the gas-phase abstraction WCl5 + SiCl3 → WCl4 + SiCl4
functional: ωB97X-D3(BJ)
net atomic charge of W in the first product by Hirshfeld partitioning: 0.48 e
interatomic distance R(Si-Cl) of the newly created bond in the second product: 2.02 Å
Mayer bond order (MBO) of the newly formed Si–Cl bond in the second product: 1.25
partial atomic charge of silicon in the second product (Hirshfeld method): 0.34 e